First-principles data

| Compound | Space group | Case | Theory | Remark | Largest spin moment on one atom [μB] |
|---|---|---|---|---|---|
| Na2HSI | #11 | Cl replacing S, 1/8 substitution | DFT (LDA) | doubtful: differences from other cells or methods may come from unequal k-meshes, smearings or other settings | 0.253 |
| MnTe | I-4m2 | Bi substituting for Te, 1 in 16 | DFT (r2SCAN) | - | 4.350 |
| EuCd2Sb2 | P-3m1 | (10-11) surface, 10.7 Å film | DFT (r2SCAN) | - | 6.965 |
| TiIrCoSi | #216 | (110) surface, 8.3 Å thick layer | HSE12s | not the ground state; doubtful | 1.875 |
| Cs2TeI4 | #139 | neutral Te vacancy defect, simulation box of 28 atoms | DFT (r2SCAN) | - | 0.229 |
| MgVSiO5 | #9 | - | MGGAC | - | 1.029 |
| CuMn5S8 | #216 | neutral S vacancy defect (next to 1 Cu and 3 Mn), simulation box of 28 atoms | HISS | - | 4.045 |
| In12Ga3SiN14 | I-4 | - | TASK | - | 0.180 |
| Mo2CoRh5 | #38 | - | DFT (PBEsol) | doubtful | 0.531 |
| BaCuP2O7 | #2 | - | r²SCAN+D4 | - | 0.732 |
| FeCuO3 | #148 | - | DFT (r2SCAN) | not the ground state | 1.891 |
| ZnVO3 | #63 | (010) surface, 5.1 Å thick layer | DFT (PBEsol) | - | 0.687 |